PBEsol predicts that the indium tin bismuth antimonide In$_{2}$Sn$_{2}$BiSb (No. 115) has a calculated band-gap energy of 0.0 eV.

GW (G0W0@r2SCAN) predicts that BiSbSSe$_{2}$ (No. 156) has a calculated band-gap energy of 0.6 eV.

HSE06 gives the iron aluminum germanide FeAlGe (No. 129) (+6.75% shear deformation between [110] and [001]) a calculated band-gap energy of 0.0 eV.

r2SCAN predicts that NaCl-type gallium telluride (uniaxially strained by -2% along [111]) has a calculated band-gap energy of 0.0 eV. As measured, unstrained GaTe (C2/m) has a band gap of 1.8 eV (0 K).

HSE06 gives MoHfS$_{2}$Te$_{2}$ (No. 164) a calculated band-gap energy of 0.0 eV.

r2SCAN0 predicts that Au$_{4}$Rb$_{4}$Se$_{2}$TeS (No. 44) has a calculated band-gap energy of 3.5 eV.

r2SCAN-L gives intermetallic Hf$_{2}$Sn (No. 65) ((100) in-plane biaxial strain of +1%) a calculated band-gap energy of 0.0 eV.

HSE12+SOC predicts that the strontium bismuth oxide Sr$_{4}$Bi$_{2}$O (No. 139) has a calculated band-gap energy of 1.1 eV.

HSE06 gives Zn$_{4}$Au$_{4}$InMgBa$_{2}$ (No. 12) a calculated band-gap energy of 0.0 eV.

rVV10 gives Ge$_{2}$PtSe$_{2}$S$_{4}$ (No. 8) a calculated band-gap energy of 0.4 eV.

r2SCAN+rVV10 predicts that Ag$_{2}$SrGeS$_{4}$ (No. 23) (constrained to the BaAg$_{2}$GeS$_{4}$ lattice) has a calculated band-gap energy of 0.9 eV. As measured, unstrained Ag2SrGeS4 (tetragonal) has a band gap of 1.73 eV.

SOGGA11-X predicts that KIrS2 (R3m) (-1.5% uniaxial strain along [0001]) has a calculated band-gap energy of 4.4 eV.

LAK gives ZrTiBSe (P-6m2) (on the lattice of ZrTiCSe) a calculated band-gap energy of 0.0 eV.

DSH predicts that Sr4TeSe3 (P4/mmm) has a calculated band-gap energy of 3.4 eV.

WC predicts that LaAu4 (I4/mmm) has a calculated band-gap energy of 0.0 eV.

AM05 predicts that PdAgZn2 (Fm-3m) has a calculated band-gap energy of 0.0 eV.

HSE06 predicts that KRbH$_{2}$Cl$_{4}$ (No. 97) has a calculated band-gap energy of 6.8 eV.

r2SCAN predicts that Y5Mg (P-6m2) has a calculated band-gap energy of 0.0 eV.

HSE06 gives CsYSe2 (R3m) (on the lattice of CsScSe2) a calculated band-gap energy of 2.5 eV.

WC gives intermetallic TaAuAl (No. 107) a calculated band-gap energy of 0.0 eV.

r2SCAN gives SnSi$_{3}$CGe$_{3}$ (No. 6) a calculated band-gap energy of 0.0 eV.

SCAN gives the strontium zirconium nitride SrZrN$_{2}$ (No. 166) a calculated band-gap energy of 0.6 eV.

rVV10 gives the hafnium titanium selenide Hf$_{2}$TiSe$_{6}$ (No. 148) (biaxially strained by +3% in the (0001) plane, cell otherwise fixed) (remark: doubtful: the gap is so narrow that the bands may be crossed or inverted) a calculated band-gap energy of 0.1 eV.

SCAN+rVV10 gives MgCN2 (R-3m) a calculated band-gap energy of 4.3 eV.